Computed values

| Formula | Symmetry | Theory | Result |
|---|---|---|---|
| Pb$_2$MgS$_3$ | P3m1, trigonal | r²SCAN+rVV10 | calculated VBM–CBM gap 1.28 eV |
| hR24-WB$_3$ | - | HISS+SOC | bulk modulus 322 GPa |